RPBE on rescaled rev-vdW-DF2 geometries run on one W-for-Si substitution 5.1 Å deep in PtSi(011) with Si termination, c > a > b cell setting (remark: the same calculation in rev-vdW-DF2 missed its lab check on pure metals) finished: E_sub (W replacing Si, solid W and Si as references) = 3.47 eV
HSE06 run on ZnInGaO₄ (indium gallium zinc oxide) (R3m, #160), Mg interstitial (Mgᵢ), ordered approximant, net defect charge +2 e finished: distance between Mg and its 3 nearest Zn neighbours = 2.43 Å, stretching force constant between magnesium and each of its 3 nearest zinc atoms = 5.9 eV/Å²
r2SCAN+rVV10 run on dicobalt hexacarbonyl tert-butylacetylene adsorbed on bare Mo(110), molecular adsorbate, areal density 0.65 nm⁻² (remark: this method missed its lab check; partly dissociated, with a bond stretched by over 18%) finished: adsorption energy (negative if bound) = -9.26 eV
DD-RSH-CAM run on zinc-blende cadmium sulphide, O interstitial (Oᵢ) (remark: a lower state may be missing; this method missed its lab check) finished: maximum stable charge state = 1 e
HSE06 on r2SCAN geometries run on amorphous In-Ga oxide (In:Ga = 3:1), O atom (bonded to 2 In and 1 Ga; 3.53 Å from the defect) at interstitial H (charge -1; as H on metal; nearest metals In at 1.8 Å, In at 2.1 Å, In at 3.1 Å, In at 3.5 Å and In at 3.7 Å) (remark: such values missed their lab check; a learned potential made the glass; usually not the lowest form at this charge) finished: ¹⁷O C_Q = 5.32 MHz
HSE06-D3(BJ)//r2SCAN+rVV10 run on amorphous HfO₂ with 6.7 OH per 100 Å² of surface, inhibitor layer of aniline (bound by aniline + OH* → C6H6N* + H2O), 1.19 nm² periodic slab model (remark: r2SCAN+rVV10 missed its lab check on layers' densities and losses; one patch of a glass that a learned potential made) finished: reaction energy per additional molecule on increasing the coverage from 0 to 0.8 nm⁻² = 0.04 eV, reaction energy per additional molecule on increasing the coverage from 0.8 to 1.7 nm⁻² = 0.06 eV, reaction energy per additional molecule on increasing the coverage from 1.7 to 2.5 nm⁻² = 0.09 eV, reaction energy per additional molecule on increasing the coverage from 2.5 to 3.3 nm⁻² = 0.15 eV
PBE0-D3(BJ)//ωB97X-D3(BJ) run on gas-phase DEA channel C₃H₈ + e⁻ → C₂H₅⁻ + CH₃, parent molecule: propane (remark: not checked against measurements) finished: thermochemical threshold at 0 K = 4.04 eV
optB88-vdW//rev-vdW-DF2 run on dissociation of adsorbed CO into C and O adatoms on the Si-terminated Mo₅Si₃(110) surface (remark: the same calculation in rev-vdW-DF2 missed its lab check; the surface itself rearranges; a much lower path may exist) finished: E_TS − E_IS, with the adsorbed reactant as initial state = 1.98 eV, E_TS relative to the gas-phase reactant = 0.37 eV